perovskite-type BaTiO$_3$ in which calcium replaces 1 of the barium atoms in 8 formula units, stress-free, space group Cm, pseudocubic axes a ≤ b ≤ c | DFT (PBEsol) (remark: the same calculation in r2SCAN+rVV10 missed its lab check; functionals give different space groups; the cell is polar, so this may be a frozen ferroelectric's response) | soft-mode frequency along the a axis: 79 cm-1 | polar soft-mode frequency ω$_{SM}$ along b: 79 cm-1 | c-axis soft-mode frequency: 79 cm-1 | a-axis soft-mode contribution normalized to the a-axis ionic dielectric constant: 0.10 | soft-mode share of the b-axis lattice permittivity: 0.10 | fraction of the c-axis ionic permittivity due to the soft mode: 0.21
rutile TiO$_2$ codoped with 1 Ga_Ti and 1 P_Ti per 8 f.u., lowest-energy configuration found, relaxed to zero stress, space group P1, parent rutile axes with a ≤ b | DFT-LDA (remark: the same calculation in r2SCAN+rVV10 missed its lab check; functionals give different space groups; the cell is polar, so this may be a frozen ferroelectric's response; undoped rutile TiO2 comes out much too soft) | soft-mode frequency along the a axis: 37 cm-1 | polar soft-mode frequency ω$_{SM}$ along b: 37 cm-1 | c-axis soft-mode frequency: 141 cm-1 | a-axis soft-mode contribution normalized to the a-axis ionic dielectric constant: 0.15 | soft-mode share of the b-axis lattice permittivity: 0.16 | fraction of the c-axis ionic permittivity due to the soft mode: 0.26
perovskite LaGaO3, stress-free, space group Pnma, pseudocubic axes a ≤ b ≤ c | DFT-LDA (remark: the same calculation in r2SCAN+rVV10 missed its lab check) | soft-mode frequency along the a axis: 166 cm-1 | polar soft-mode frequency ω$_{SM}$ along b: 157 cm-1 | c-axis soft-mode frequency: 157 cm-1 | a-axis soft-mode contribution normalized to the a-axis ionic dielectric constant: 0.33 | soft-mode share of the b-axis lattice permittivity: 0.25 | fraction of the c-axis ionic permittivity due to the soft mode: 0.25
rutile TiO2 with 1 Al for Ti and 1 Ta for Ti in 8 formula units, lowest arrangement found, (110) film clamped to the lattice of SnO2, space group Cm, the ideal rutile cell's axes a ≤ b | r2SCAN+rVV10 (remark: this method missed its lab check; functionals give different space groups; for one orientation of the dopants; the cell is polar, so this may be a frozen ferroelectric's response; r2SCAN+rVV10 missed a lab check of how strain shifts anatase's soft mode; undoped rutile TiO2 comes out much too soft) | soft-mode frequency along the a axis: 60 cm-1 | polar soft-mode frequency ω$_{SM}$ along b: 60 cm-1 | c-axis soft-mode frequency: 89 cm-1 | a-axis soft-mode contribution normalized to the a-axis ionic dielectric constant: 0.16 | soft-mode share of the b-axis lattice permittivity: 0.16 | fraction of the c-axis ionic permittivity due to the soft mode: 0.16